First-principles data

1. amorphous In-Ga-Zn oxide (In:Ga:Zn = 1:4:1), Ga atom (bonded to 4 O; 3.35 Å from the defect) at an O vacancy with one H 2.0 Å away (charge -1; as H on metal; the missing O was bonded to 1 In and 2 Ga; the metals nearest to the vacant site are Ga at 1.5 Å, In at 1.6 Å, Ga at 2.3 Å, Ga at 3.3 Å and Zn at 3.6 Å): HSE06 on r2SCAN geometries (remark: such values missed their lab check; a learned potential made the glass; metals trap two of the electrons, and in HSE06 such forms are almost never as stable as charge +1; the sign means little, as η is near 1) gallium-71 quadrupolar coupling C_Q 14.8 MHz
2. amorphous In-Ga-Zn oxide (In:Ga:Zn = 1:1:4), Ga atom (bonded to 4 O; 3.17 Å from the defect) at an O vacancy (charge +2; the missing O was bonded to 1 In, 1 Ga and 2 Zn; nearest metals Zn at 2.6 Å, In at 2.6 Å, Ga at 2.7 Å, Zn at 2.8 Å and Ga at 3.2 Å): r2SCAN (remark: such values missed their lab check; a learned potential made the glass) gallium-71 quadrupolar coupling C_Q 17.2 MHz, electric field gradient asymmetry parameter 0.38